Computed values

Q: What does scalar-relativistic r²SCAN give for the In–Hg pair (neutral atoms, isolated) (energetically most favorable electronic state identified)?
A: The HOMO energy at 1.5 Å is -4.63 eV, the HOMO energy at 1.6 Å is -4.38 eV, the HOMO energy at 1.8 Å is -4.06 eV, the HOMO energy at 2 Å is -3.84 eV, the HOMO energy at 2.2 Å is -3.67 eV and the HOMO energy at 2.4 Å is -3.53 eV.